crystal & symmetry & case & functional & remark & result \\
\hline
H-terminated Si(001)-(2×1) with a subsurface Ge neighbour (one atom, just below the reaction site) & - & reaction BH3(g) + H* → BH2* + H2(g) (exchange with a surface group; the two bonds swap partners) at a surface Si atom, 2.36 nm² slab cell & ωB97M-V//r2SCAN+rVV10 & not checked against measurements; other bonds change too & overall reaction energy, from separated reactants to separated products 0.08 eV \\
aqueous-phase H2O2 oxidation of the Si-Si bond in a SiH2(OH)-Si(GeH3)3 cluster representing SiGe & - & 3 further explicit waters, etchant at 1 mol/L, a second alternative to the lowest path found, multistep oxidation & PBE0-D3(BJ)/SMD//B3LYP-D4 & this method missed its lab check & largest free energy barrier at 25 °C measured from the reactants or any preceding minimum 86.5 kJ mol⁻¹ \\
diamond cubic elemental silicon & - & C on a lattice site paired with N in an interstitial position, charge 0, spin 1/2, about C1 symmetry, nucleus: Si with 1 N at 1.73 Å, 1 C at 1.91 Å and 1 Si at 2.37 Å, with the most spin & PBEsol on HSE06 geometries & the isotropic part lacks core polarization & A_iso(²⁹Si) -164 MHz; silicon-29 dipolar hyperfine coupling constant (A∥ − A_iso)/2 -35.7 MHz \\
ZrF4(-111) in the β phase & - & ligand transfer F* + SiHCl(CH3)2 → Cl* + SiHF(CH3)2, which hands Cl to a top Zr atom (originally bonded to 6 F), lateral cell area of 1.80 nm² & RPBE//r2SCAN+rVV10 & not checked against measurements & binding energy of the reactant on the surface before reaction (negative if bound) 0.32 eV; net reaction energy including product desorption, relative to the separated reactants 0.02 eV; E(adsorbed products) − E(separated reactants) 0.52 eV; desorption energy (E_des) of the gas-phase product -0.50 eV \\
clean (100) facet of TiN & - & ordered monolayer of the amine C18H39N (R-NH2 → RNH2*, R = octadecyl), packing density 3.2 molecules/nm², 2 per supercell & rev-vdW-DF2 & not checked against measurements & grafting energy per molecule from the vapour onto the ungrafted surface (favourable when negative) -2.35 eV; SAM formation energy per area vs the unfunctionalized surface and gas-phase precursor (favorable when negative) -7.5 eV/nm²; work function of the bare surface 3.19 eV \\
gaseous TiH2F2 & - & name: difluorodihydridotitanium & ωB97M-V//ωB97X-D3(BJ) & - & Ti 3d character of the excess-electron orbital in the relaxed anion 89 %; excess-electron orbital weight outside the occupied free-atom shells (relaxed anion) 7 %; root-mean-square orbital radius r_rms of the excess electron (relaxed anion) 1.1 angstrom \\
HfO2 (Pca2₁) & - & film orientation (101), biaxial strain ε = -1% & r2SCAN+rVV10 & - & volume per cation site 32.72 Å3; mean displacement of the anions along the polar axis from the cubic fluorite positions 0.293 angstrom; mean in-plane stress (tensile positive) -4.2 GPa \\
tetragonal hafnium(IV) silicate (HfSiO4) & I41/amd, tetragonal & Sn dopant on a Hf site, charge 0, atom: O with 1 Si at 1.63 Å, 1 Sn at 2.09 Å and 1 Hf at 2.26 Å, 2.1 Å from the defect & HSE06 ΔSCF on r2SCAN geometries & such values missed their lab check & O 1s binding energy shift with respect to the pristine bulk 0.14 eV \\
single Co adatom on bare α-quartz SiO2(0001), closed by siloxane bridges & - & - & transition-state theory on r2SCAN+rVV10 & this method missed its lab check on barriers; a lower route may have been missed; the saddle is unconfirmed & per-path rate constant for hopping in the direction with the second-lowest barrier at 25 °C 9.3e+09 s⁻¹; per-path rate constant for hopping in the direction with the second-lowest barrier at 100 °C 3.1e+10 s⁻¹; per-path rate constant for hopping in the direction with the second-lowest barrier at 250 °C 1.2e+11 s⁻¹ \\
dissociation of ZrOCl into ZrO and Cl in the gas phase & - & - & r2SCAN-D4//ωB97X-D3(BJ) & not checked against measurements; a ground state's spin is unsure & bond dissociation energy D_0 4.96 eV \\
gas-phase dissociation SnMe2⁺ → SnMe⁺ + CH3 & - & - & ωB97M-V//ωB97X-D3(BJ) & not checked against measurements & E_diss at 0 K 1.43 eV \\
gaseous CBr2 & - & name: dibromomethylene & ωB97M-V//ωB97X-D3(BJ) & - & vertical ionization potential 9.57 eV; IE_ad 8.81 eV \\
gaseous ReH2 & - & name: rhenium dihydride & PBE0-D3(BJ)//ωB97X-D3(BJ) & not checked against measurements; a ground state's spin is unsure & vertical ionization potential 8.82 eV; IE_ad 7.55 eV; vertical EA 1.18 eV; adiabatic electron affinity E_ea 1.24 eV \\
bare Mo(110) slab & - & surface Mo atom (bonded to H and 10 Mo; level with the adsorbate-free surface's top heavy atom; one of 3 alike) beside the adsorbed product of the step OMe* → H2C=O* + H* (earlier: OMe is adsorbed alone), surface coverage 0.89 nm⁻² & r2SCAN+rVV10 & the product may have lower forms & d_Mo-H 2.03 angstrom; minimum bond distance r_min(Mo–Mo) 2.66 angstrom; d_max(Mo–Mo) 3.14 angstrom \\
activated complex through which Ir(CH2CHCH2)(CO)3 and SiH2Cl2 exchange ligands in the gas phase to form IrCl(CO)3 and SiH2ClCH2CHCH2 & - & singlet pathway & ωB97X-D3(BJ) & - & Si-C distance (forming bond) 1.92 angstrom; Mayer bond order (MBO) of the Si–C bond being formed 0.97 \\
rutile phase of TiO2 & - & (101) film at +3% biaxial strain, space group P1, the ideal rutile cell's axes, single domain at 0 K and fixed strain & r2SCAN+rVV10 with PBEsol's Born charges and ε∞ & this method missed its lab check; undoped rutile TiO2 comes out much too soft & effective dielectric constant perpendicular to the film plane over a ±1 MV/cm field range 198; out-of-plane induced polarization at 1 MV/cm (stiffer sense) 17.12 μC/cm²; out-of-plane W_st at 1 MV/cm (stiffer field polarity) 8.94 J/cm³ \\
4H-carborundum & - & Ti dopant on a Si site paired with a missing C atom, on a hexagonal C lattice site and a quasi-cubic Si lattice site, total spin moment 1 μB in the +1 charge state and 0 μB in the 0 charge state & hybrid DFT (HSE06) & the spin is unsure; such values missed their lab check & PL FWHM (0 K, electron capture, initial charge +1) 0.38 eV; PL band width W(0 K) for hole capture by the 0 state 0.38 eV \\
Ir(C2H4)2Cp adsorbed on Al/Ir-terminated IrAl(110) & - & - & optB88-vdW//rev-vdW-DF2 & the same calculation in rev-vdW-DF2 missed its lab check on binding energies & ΔG of adsorption at 200 °C and a pressure of 10 Pa, harmonic adsorbate model 0.64 eV; ΔG of adsorption at 300 °C and a pressure of 10 Pa, harmonic adsorbate model 0.92 eV; ΔG of adsorption at 400 °C and a pressure of 10 Pa, harmonic adsorbate model 1.18 eV \\
the reaction Ru(PhEt)(chd)* → Ru(chd)* + PhEt* on Ru(0001) precovered with 7.5 NH per nm² & - & 1.59 nm² cell, PhEt: ethylbenzene, chd: 1,3-cyclohexadiene & harmonic transition-state theory on rev-vdW-DF2 & this method missed its lab check on clean surfaces' barriers; DFT didn't follow the whole path; may be too fast, as any rise to the separated fragments isn't counted & lg(k_fwd/s⁻¹) at 200 °C -3.4; lg(k_fwd/s⁻¹) at 300 °C -0.6; lg(k_fwd/s⁻¹) at 400 °C 1.3; log10 γ (reaction probability per gas-phase collision with the surface, no blocking by the layer, 300 °C) -10.6 \\
orthorhombic Al2 Ba3 Ge2 & Immm, orthorhombic & crystal structure from r²SCAN, cell edges a, b, c in order of increasing length & hybrid DFT (HSE06) & - & product of bulk resistivity and electron mean free path for current along a, with constant mean free path 25.8 ×10⁻¹⁶ Ω m²; product of bulk resistivity and electron mean free path for current along b, with constant mean free path 42.1 ×10⁻¹⁶ Ω m²; ρλ along the c axis at constant λ 477 ×10⁻¹⁶ Ω m²; constant-mean-free-path ρλ (harmonic mean over the three principal axes) 46.4 ×10⁻¹⁶ Ω m² \\
decomposition of surface-bound CH2C(C)OH to surface-bound CHC(C)OH and hydrogen adatom on Ir(211) & - & - & RPBE//rev-vdW-DF2 & not checked against measurements & reaction energy with each species adsorbed separately -0.88 eV \\
germanium (space group Fd-3m) with a substitutional thallium concentration of 1.4×10²¹ atoms/cm³ (3.12 at.%) & - & periodic charge-neutral doping, pristine r2SCAN lattice constants, SOC not included, using the L-valley conduction band edge & TASK on r2SCAN geometries & not checked against measurements & root-mean-square matrix element for hole scattering by dopants, multiplied by the cell volume, at wavevector transfer 0.78 Å⁻¹ and 0.40 eV from the band edge 160 eV Å³ \\
wurtzite AlN & P63mc & P on Al's site, in its lowest form at each charge & hybrid DFT (HSE06) & not checked against measurements & thermodynamic transition level ε(+2/0) relative to the valence band maximum at a hydrostatic volumetric strain of -1.5% 4.101 eV; thermodynamic transition level ε(+2/0) relative to the valence band maximum at a hydrostatic volumetric strain of +1.5% 3.946 eV; defect level E(+2/0) − E_v, (001) biaxial strain of -2% 4.190 eV; defect level E(+2/0) − E_v, (001) biaxial strain of +2% 3.843 eV; (+2/0) charge transition level above the VBM at -1% strain under uniaxial stress along [100], most favorable defect orientation 4.057 eV; (+2/0) charge transition level above the VBM at +1% strain under uniaxial stress along [100], most favorable defect orientation 3.988 eV \\
Sb substituting for Si at the coincidence interface of tetragonal WSi2(110) with Si-terminated 3C-SiC(111) & - & 0.71 nm² of interface per solute atom, surface cell ratio 4:9, relative rotation 0.2°, residual SiC strain -1.7% / -2.5% & RPBE & the same calculation in r2SCAN missed its lab check; an idealized interface, with no sites tried inside the SiC; includes a transfer of charge that parted faces wouldn't have & change in Griffith work of interfacial separation per solute atom (Rice-Wang, negative if embrittling), solute on the SiC fracture surface -2.39 eV \\
CoSi & P213 & V on Si's site & RPBE + defect scattering theory & not checked against measurements; only the initial slope, as a whole at.% may add far less; may not be converged with the cell's size & residual resistivity increase per at.% of defects, dilute limit 44.4 μΩ cm per at.% \\
a single Ir adatom on bare MgO(100) & - & - & transition-state theory on rev-vdW-DF2 with r2SCAN+rVV10's prefactor & the same calculation in r2SCAN+rVV10 missed its lab check on barriers; assumes that the spin changes freely along the path & surface-diffusion hop rate per path, lowest-barrier direction, 25 °C 0.026 s⁻¹; surface-diffusion hop rate per path, lowest-barrier direction, 100 °C 15 s⁻¹; surface-diffusion hop rate per path, lowest-barrier direction, 250 °C 20000 s⁻¹; surface-diffusion hop rate per path, lowest-barrier direction, 400 °C 1.1e+06 s⁻¹ \\
the gas-phase reaction BCl2(Me-amd) → BCl2 + Me-amd & - & Me-amd: N,N'-dimethylacetamidinato & ωB97M-V//PBE0-D3(BJ) & not checked against measurements & bond dissociation enthalpy at 298 K 524.7 kJ mol⁻¹; reaction Gibbs free energy at 298 K and 1 bar 469 kJ mol⁻¹; reaction Gibbs free energy at 500 K and 1 bar 430 kJ mol⁻¹; reaction Gibbs free energy at 700 K and 1 bar 391 kJ mol⁻¹ \\
single gas-phase pair of neutral Si and W atoms & - & lowest electronic state found, unrestricted calculation & scalar-relativistic CCSD(T) & unlike r2SCAN's & net unpaired electron count at an internuclear distance of 1 Å 0.00; net unpaired electron count at an internuclear distance of 2 Å 0.00 \\
amorphous Si3N4 film surface with NH2 and NH site densities of 4.3 and 4.3 nm⁻², respectively & - & reaction [C2H3O2]* + Hf(OiPr)4 → OiPr* + [C2H3O2]Hf(OiPr)3 (Hf(OiPr)4 = tetraisopropoxohafnium) at a full inhibitor layer of acetic acid (bound by AcOH + NH2* → C2H3O2* + NH3; 4.3 per nm²), supercell area 1.16 nm², p_gas = 10 Pa & transition-state theory on optB88-vdW//r2SCAN+rVV10 & not checked against measurements; crowded by its periodic images; its edge-sharing tetrahedra may be unusually reactive; one patch of a glass that a learned potential made; the slab has a lower form; with estimated vibrations & log10[k(250 °C)/s⁻¹] for the adsorbed precursor state reacting -11.8 \\
vacancy-compensated Sr-doped HfO2 (monoclinic, P21/c) with 3.12% Sr on cation sites and 1.56% vacancies on O sites & - & fully relaxed, single Hf31SrO63 SQS & HSE06 on r2SCAN+rVV10 geometries & not checked against measurements & calculated band-gap energy (counting any defect levels) 5.41 eV \\
Cl substituting for Al at the Σ5 (210)[001] symmetric tilt grain boundary in CsCl-type NiAl & - & 1.36 solute atoms per nm² & PBEsol + Landauer transport & the same calculation in r2SCAN missed its lab check on pure metals' clean boundaries; may not be converged & solute-induced increase in specific grain boundary resistance 0.091 fΩ m²; resistance–area product (RA) 0.874 fΩ m²; mean electron reflectance 47.2 %; Landauer conductance per unit cross-sectional area 0.5400 ×10¹⁵ S/m² \\
the reaction CHCHC(CHC)CHCH* → CHCHC(CHC)CHC* + H* on Co(0001) & - & - & r2SCAN+rVV10//rev-vdW-DF2 & the same calculation in rev-vdW-DF2 missed its lab check; its magnetic state may differ from rev-vdW-DF2's & E_TS − E_IS, with the adsorbed reactant as initial state 0.68 eV \\